Computed values

Crystal	Symmetry	Theory	ΔEf [eV per atom]
orthorhombic SnPb₃S₄	Cmmm	SevenNet-0 (machine-learned potential)	-0.50